1. AuIn4Pd in P4/mmm, (101) facet, 3.7 Å slab: HSE06 calculated band gap 0.0 eV
2. KAgF4 in I4/mcm, neutral Ag vacancy, 24-atom cell: PBEsol mean outward shift of the defect site's first shell of neighbours 0.157 Å, largest shift of a host atom 0.672 Å
3. NbAuAl in P-6m2, (11-20) surface, 6.6 Å film: MS-B86bl calculated band gap 0.0 eV
4. AlNi4PPd in P4/mmm, substitutional Ge on the Al site, 1/4 substitution: r²SCAN lattice constant a 3.628 Å, lattice constant c 6.339 Å, mean distance from the doped site to its 12 nearest neighbours 2.603 Å, change in volume per atom 0.272 %
5. Sn2S3Te in P1, Cl substituting for Te (site 1 of 2), 1 in 4: r²SCAN density of states within about 0.4 eV of the Fermi level 0.198 states/eV per atom
6. Ca3LaSr2Te6 in C2/m, neutral La-on-Sr antisite, vs. pure elements, 36 atoms/cell: WC (remark: doubtful: it includes the strain energy of another functional's geometry) formation energy 0.8 eV
7. AgAu2Bi2FrK2 in C2/m: GAM formation energy -0.3 eV per atom
8. Y5IrZn4 in P4/mmm, (110) surface, 9.9 Å film: r²SCAN mean distance to the nearest neighbour 2.936 Å, distance between the film's outermost nuclei 7.565 Å, shortest distance between two atoms 2.777 Å
9. Ba2In2Zn3 in C2/m, neutral Zn vacancy defect (6-fold site), 28-atom simulation cell: LDA density of states within about 0.4 eV of the Fermi level 0.688 states/eV per atom
10. Cu4HfZn4 in I4/mmm, substitutional Li on the Zn site, 1/12 substitution: r²SCAN lattice constant a 8.512 Å, lattice constant c 3.409 Å, mean distance from the doped site to its 12 nearest neighbours 2.715 Å, change in volume per atom -0.156 %
11. LaSc2Al3 in P4/mmm: r2SCAN+SOC density of states within about 0.2 eV of the Fermi level 0.488 states/eV per atom
12. Ge3Ti5 in P6_3/mcm, substitutional Cu on the Ti site (15-fold site), 1/20 substitution: vdW-DF-cx (remark: doubtful: it includes the strain energy of another functional's geometry) substitution energy 1.8 eV